According to r²SCAN, O_{i} diffusion in cubic nickel silicide NiSi2 (No. 225) (rate-limiting transition state for 3D diffusion, O with 3 Si and 1 Ni neighbors) has a minimum O-Si distance of 1.69 angstrom, a minimum O-Ni distance of 1.98 angstrom, an O offset from the nearest ideal Si position of 1.31 angstrom and a jump length λ of the oxygen atom of 1.57 angstrom.